Calculated properties

Calculations on Fddd TiSi2(010) on R-3m Sb2Te3(0001) with r2SCAN+rVV10 (remark: this method failed a lab check: work of separation) yield an ideal work of separation of 0.949 J/m². With r2SCAN+rVV10, we obtain for a hexagonal NbN (10-10)/orthorhombic BaPd (010) stack an ideal work of separation of 1.37 J/m², a shortest nearest-neighbour distance across the interface of 2.78 Å and a ΔΦ (NbN relative to BaPd) of 3.43 eV. With r2SCAN+rVV10, we obtain for a fcc Au (100)/rock-salt NiO (100) stack (remark: this method failed a lab check: work of separation) an ideal work of separation of 1.28 J/m². With r2SCAN+rVV10, we obtain for an orthorhombic LaRh (010)/fcc Cu (111) stack, coincidence cell 4 an ideal work of separation of 2.22 J/m², a shortest nearest-neighbour distance across the interface of 2.66 Å and a ΔΦ (LaRh relative to Cu) of -2.11 eV. With r2SCAN+rVV10, we obtain for I4/mmm OsAl2(110) on F-43m GaAs(111)B an ideal work of separation of 1.91 J/m², a shortest nearest-neighbour distance across the interface of 2.57 Å and an interface dipole barrier of -0.651 eV. With r2SCAN+rVV10, we obtain for a PbFCl-type LaSF (001)/orthorhombic CoAsS (010) stack an ideal work of separation of 1.24 J/m², a shortest nearest-neighbour distance across the interface of 2.47 Å and an interface dipole barrier of -0.645 eV. With r2SCAN+rVV10, we obtain for a tetragonal HgCdTe2 (001) [zincblende (100)]/antifluorite Mg2Si (110) stack an ideal work of separation of 0.758 J/m², a shortest nearest-neighbour distance across the interface of 2.64 Å and an interface dipole barrier of 0.135 eV. With r2SCAN+rVV10, we obtain for a fcc Au (111)/tetragonal KAgO (110) stack, coincidence cell 2 (remark: this method failed a lab check: work of separation) an ideal work of separation of 0.690 J/m². With r2SCAN+rVV10, we obtain for a cubic NiAl (110)/cubic RbMnF3 (110) stack (remark: this method failed a lab check: work of separation) an ideal work of separation of 0.956 J/m². Calculations on I-42d CaGeN2(110) on P42/mnm TiO2(100) with r2SCAN+rVV10 yield an ideal work of separation of 1.25 J/m², a shortest nearest-neighbour distance across the interface of 1.80 Å and an interface dipole barrier of -1.31 eV. Calculations on a rhombohedral PdCoO2 (0001)/ferroelectric orthorhombic HfO2 (210) stack with r2SCAN+rVV10 (remark: this method failed a lab check: work of separation) yield an ideal work of separation of 2.27 J/m². Calculations on a monoclinic ZrSe3 (001)/orthorhombic GeS (100) stack, coincidence cell 2 with r2SCAN+rVV10 yield an ideal work of separation of 0.327 J/m², a shortest nearest-neighbour distance across the interface of 3.62 Å and an interface dipole barrier of 0.0270 eV.